Simulation summary

| compound | space group | system | method | remark | result |
|---|---|---|---|---|---|
| orthorhombic Co7Ni2 | Immm | - | r²SCAN | - | net magnetic moment μ 1.59 μ_B/atom |
| hexagonal AlAuSc | P-62m | on the lattice of ScAuIn | r²SCAN | - | electronic density of states near the Fermi level (within about 0.2 eV) 0.291 states/eV per atom |
| tetragonal CoCu5 | P4/mmm | - | MACE-MPA-0 (machine-learned potential) | - | incompressibility 138 GPa |
| rhombohedral ordered PbS0.5Se0.25Te0.25 | R3m | R3m order with 10% unlike pairs | r²SCAN | - | E_form -0.62 eV/atom |
| rhombohedral Cu2GaLa | R-3m | - | AM05 | - | V/N 18.9 Å³ per atom |
| orthorhombic F2TeTh | Pmmn | - | HSE06 | - | conduction-band effective mass 0.89 mₑ |
| orthorhombic AlRuTa | Amm2 | - | PET-MAD-S 1.6 (machine-learned potential) | - | V/N 15.3 Å³ per atom |
| triclinic ordered CdMnS0.5Se1.5 | P1 | - | HSE06 | - | directionally averaged hole effective mass (harmonic mean) 0.799 mₑ; largest single-site spin moment (m_max) 4.487 μ_B |
| HMnOF | Cmc21 | - | PBEsol+DMFT | - | largest local d moment surviving at long times in the paramagnet 4.889 μ_B; largest instantaneous d-electron local moment 4.900 μ_B |
| cubic AlPt3 | - | +2% biaxial strain in the (111) plane, other dimensions held | HSEsol | - | calculated Eg 0.00 eV |
| orthorhombic CrRu3 | Pmmn | - | PBEsol | - | calculated Eg 0.00 eV |
| trigonal Cu2LaNi2Y | P-3m1 | - | HSE06 | doubtful: it includes the strain energy of another functional's geometry | E_form -0.28 eV/atom |
| tetragonal B2Ta3 | P4/mbm | - | PBEsol | - | V/N 12.4 Å³ per atom |
| NpO5S | - | two-dimensional (2D) nanosheet, +3.6% biaxial strain in its plane | HSE06 | - | calculated Eg 3.00 eV |
| tetragonal Ga2Hg2Sr | P4/nmm | on the lattice of SrAu2Ga2 | r²SCAN | - | electronic density of states near the Fermi level (within about 0.2 eV) 0.336 states/eV per atom |
| cubic Rb3S4Ta | I-43m | - | rMGGAC | - | directionally averaged hole effective mass (harmonic mean) 1.812 mₑ |
| WN2 | R-3m | - | PET-OMat-S (machine-learned potential) | - | single-crystal elastic constant C11 340.2 GPa; single-crystal elastic constant C12 281.5 GPa; single-crystal elastic constant C13 312.0 GPa; single-crystal elastic constant C33 345.1 GPa; single-crystal elastic constant C44 103.8 GPa |
| Pd2AgGe | P4/mmm | - | PBEsol+DMFT | - | largest local d moment surviving at long times in the paramagnet 0.022 μ_B; largest instantaneous d-electron local moment 0.693 μ_B; QP mass enhancement 1.024 |
| monoclinic Al6GaNP6 | Cm | - | MACE-MPA-0 (machine-learned potential) | - | lowest q = 0 optical phonon frequency ν_opt (minus sign if imaginary) 90.51 cm^-1 |
| orthorhombic MgO6Zn5 | C222 | +1.6% biaxial strain in the (010) plane | PBEsol | - | calculated smallest valence-to-conduction band gap at the same k-point 0.932 eV |
| monoclinic Ca4HfO8Pt | P2/m | -1.5% biaxial strain in the (010) plane | r²SCAN | - | distance from Hf to its farthest first-shell neighbor 2.121 Å; (010) out-of-plane strain 0.787 % |
| orthorhombic GeSiY | Cmcm | - | HSE06 | - | lowest q = 0 optical phonon frequency ν_opt (minus sign if imaginary) 81.23 cm^-1 |
| orthorhombic BaCr2O5 | Pmmn | +4.5% uniaxial strain along [001], other dimensions held | HISS | - | calculated smallest valence-to-conduction band gap at the same k-point 3.889 eV |
| FeSn2 | Fddd | - | BLYP | doubtful: it includes the strain energy of another functional's geometry | E_form 0.29 eV/atom |
| orthorhombic AsCd4ISe2 | Ama2 | - | HSE06 | - | calculated Eg 0.71 eV |
| monoclinic AlGaS2Se | Cm | - | LDA | - | calculated smallest valence-to-conduction band gap at the same k-point 1.041 eV |
| tetragonal BeIn2N4Si | I-42m | - | DD-r2SCANH | - | calculated Eg 2.84 eV |
| hexagonal CoFeNi2Pt2 | P-6m2 | at 2 GPa | r²SCAN | - | electronic density of states near the Fermi level (within about 0.2 eV) 0.651 states/eV per atom; spin polarization near EF -56.88 %; largest single-site spin moment (m_max) 3.221 μ_B |
| triclinic C20H20AsF6O4S12 | P-1 | at 2 GPa | PBEsol+D3(BJ) | - | calculated Eg 0.00 eV |
| trigonal Ag2Cu7 | P-31m | +4.5% shear strain between [0001] and [1-100] | EAM (force field) | - | total energy per atom referenced to zero strain 3.371 meV atom⁻¹; τ_shear 1.813 GPa |
| tetragonal AuBaGeZn2 | I4mm | - | PBEsol | - | calculated Eg 0.00 eV |
| monoclinic ordered Cd0.125Hg0.375Mg0.5S0.25Se0.75 | Cm | - | HSE06 | - | V/N 26.9 Å³ per atom |